{"formula": "a regular Si-O bond near the interface of HfO2/SiO2 on Si0.75Ge0.25(001) strained to Si", "case": "0.5 Å into the amorphous SiO2 from interface 1, the upper (001) face of Si0.75Ge0.25 against SiO2, total charge 0, reaction: Si-O + H2 → Si-H + H-O", "xc": "HISS", "remark": "one path at one site in one model; may include a change elsewhere in the stack; the reactants have a lower arrangement; not checked against measurements", "energy of the initial state with respect to the neutral site plus free H2 [eV]": 0.12}
{"formula": "Si(100)-(2×1), with one F on each dimer atom", "case": "etch step (*O)(*Si)(*SiF)SiF + HF(g) → (*O)(*Si)SiF2 + *SiHF (HF breaking the Si-Si dimer bond; O inserted in one of its back bonds), 1.18 nm² cell", "xc": "r2SCAN+rVV10", "remark": "its k-points omit Γ, so the gap may be too wide", "HOMO level of the slab before the etch step (E_vac = 0) [eV]": -6.86, "lowest unoccupied level of the slab relative to the vacuum level before reaction [eV]": -5.20}
{"formula": "cubic yttrium(III) oxide", "sg": "Ia-3, #206", "case": "V_O-mediated Cl_O diffusion, path: the lowest for long-range travel, charge +3", "xc": "r2SCAN", "remark": "a rival form or path lies close; not checked against measurements", "volume of migration, defined as +∂Em/∂p [Å^3]": 5.4, "lowest slope of migration energy vs. tensile biaxial strain in the (001) plane among hop orientations [meV/%]": -149, "highest slope of migration energy vs. tensile biaxial strain in the (001) plane among hop orientations [meV/%]": 44, "smallest signed change in migration barrier per unit tensile strain over all orientations, uniaxial stress along [110] [meV/%]": -107, "max. dE_m/dε over orientations (uniaxial stress ∥ [110], tensile ε > 0) [meV/%]": 21}
{"formula": "ligand-exchange reaction CpNi(allyl) + AlH3 → CpNiH + AlH2(CH2CHCH2) in the gas phase", "xc": "PBE0-D3(BJ)//ωB97X-D3(BJ)", "remark": "not checked against measurements; part of the path wasn't followed, so the barrier may be higher", "TS enthalpy at 298 K vs. separated reactants (triplet path, step 1 of 2) [kJ mol⁻¹]": -64.3}
{"formula": "wurtzite ZnO", "sg": "P63mc", "case": "N on O's site next to N on O's site, charge +1, spin 1/2, about C1 symmetry, nucleus: Zn with 2 O at 1.98 to 2.00 Å, 1 N at 2.10 Å and 1 Zn at 2.57 Å, 2.81 Å from the atom with the most spin", "xc": "PBEsol on HSE06 geometries", "remark": "this charge is never the stable one", "⁶⁷Zn electric quadrupole coupling e²qQ/h [MHz]": 21.4, "∫(ρ↑ − ρ↓) dV over the atom's Voronoi cell [electrons]": 0.039}
{"formula": "polar orthorhombic (Pca21) HfO2 with Er on 6.25% of the cation sites and compensating vacancies on 1.56% of the O sites", "case": "(001) film, -2% epitaxial strain, one Hf30Er2O63 SQS supercell", "xc": "r2SCAN", "remark": "not checked against measurements", "a-axis lattice parameter [Å]": 5.155, "b-axis length [Å]": 4.943, "lattice constant c [Å]": 5.154}
{"formula": "(243) iridium surface", "sg": "Fm-3m, #225", "case": "stepped surface with (111) terraces, unreconstructed", "xc": "RPBE on rescaled PBEsol geometries", "remark": "not checked against measurements", "workfunction [eV]": 5.03, "experiment": "Ir (fcc, Fm-3m): work function = 5.3 eV (polycrystal)"}
{"formula": "elemental ruthenium", "sg": "P63/mmc, #194", "case": "atomic N_ads on the (0001) face, (01-19) vicinal surface, no reconstruction, A/B step alternation, avg. terrace width 10.5 Å, B step (close-packed edge, triangular microfacet), 1 N per 8.1 Å of step length", "xc": "RPBE on rescaled PBEsol geometries", "remark": "not checked against measurements", "terrace-to-step segregation energy (lowest-energy site on each, positive for enrichment at steps) [eV]": -0.30, "change in step energy per unit length on moving N from the terrace to the step [meV/Å]": 37, "log₁₀ of the step/terrace Boltzmann population ratio per site at 25 °C (lowest-energy site of each, dilute limit)": -5.1, "log₁₀ of the step/terrace Boltzmann population ratio per site at 200 °C (lowest-energy site of each, dilute limit)": -3.2, "log₁₀ of the step/terrace Boltzmann population ratio per site at 400 °C (lowest-energy site of each, dilute limit)": -2.3}
{"formula": "amorphous SiO2 with 2.1 OSiMe3 and 2.1 OH per nm²", "case": "band of the symmetric Si-O stretch of OH bonded to Si (mixed with the bend of OH bonded to Si; motion of the slab's own bonds; one mode per cell), 1.5 nm² cell", "xc": "rev-vdW-DF2", "remark": "such values missed their lab check in r2SCAN+rVV10; one small patch, and a learned potential made the glass", "harmonic vibrational frequency [cm^-1]": 932}
{"formula": "nickel monosilicide", "sg": "Pnma, #62", "case": "off-center substitutional C at the Ni site", "xc": "LAK + defect scattering theory", "remark": "not checked against measurements", "orientationally averaged specific residual resistivity (dilute limit) [μΩ cm per at.%]": 29.5}
{"formula": "dissociation of ReO3F into ReO3 and F in the gas phase", "xc": "CCSD(T)//ωB97X-D3(BJ)", "remark": "not checked against measurements; some of this molecule's thresholds have a large triples correction", "bond strength (BDE, 0 K) [eV]": 5.38}
{"formula": "aqueous reaction with reactants H2O and SiH(SiH3)3 and products Si(OH)(SiH3)3 and H2", "case": "un-ionized molecules at 1 M in pure water, without explicit solvation", "xc": "r2SCAN-D4/SMD//B3LYP-D4", "remark": "checked against only a few measurements", "ΔrG(25 °C) [kJ mol⁻¹]": -38.5}
{"formula": "Al adatom on a free-standing 1H-MoS2 monolayer with two neighbouring V_S2 column vacancies, top and bottom S missing in each", "xc": "RPBE on r2SCAN+rVV10 geometries", "remark": "the same calculation in r2SCAN+rVV10 missed its lab check", "adsorption energy at the most stable site, relative to the isolated atom (positive = bound) [eV]": 2.42, "energy of the transition state for crossing the sheet, with the free atom as zero [eV]": -1.04, "ΔE_min (ref. adatom on pristine sheet) [eV]": -1.43, "energy difference between the penetration transition state and an adatom on the pristine sheet, positive if the transition state is higher [eV]": -0.05}
{"formula": "gas-phase dissociative ionization e⁻ + SiHMe2 → SiMe2 + H⁺ + 2 e⁻", "xc": "CCSD(T)//ωB97X-D3(BJ)", "remark": "not checked against measurements", "0 K thermochemical threshold energy [eV]": 16.39}
{"formula": "gaseous Nb(NtBu)Cl2", "case": "name: (tert-butylimido)dichloroniobium", "xc": "binary-encounter-Bethe (BEB) theory on Hartree-Fock orbitals with an ωB97M-V threshold", "remark": "not checked against measurements; Hartree-Fock's electronic state may differ from DFT's", "total electron impact ionisation cross-section at 70 eV [Å²]": 22.2, "total electron impact ionisation cross-section at 100 eV [Å²]": 21.6, "total electron impact ionisation cross-section at 200 eV [Å²]": 17.2, "total electron impact ionisation cross-section at 500 eV [Å²]": 10.1, "total electron impact ionisation cross-section at 1000 eV [Å²]": 6.09}
{"formula": "bare Mo(110) surface", "case": "F atom (in C4F4; bonded to C, and to Mo of the surface; one of 2 alike) of reacted hexafluorobutadiene (split into C4F4 (on Mo) and 2 × F (on Mo)), adsorbate coverage of 0.89 per nm²", "xc": "PBEsol ΔSCF on r2SCAN+rVV10 geometries", "remark": "its lab check passed, but had no case like this; other products may be lower", "BE(F 1s) relative to the Fermi edge with single-line experimental calibration [eV]": 685.31}